Simulation summary

When MgIn2SnN4 [I-42m] is calculated with HSE06, the calculated VBM–CBM gap is 1.31 eV.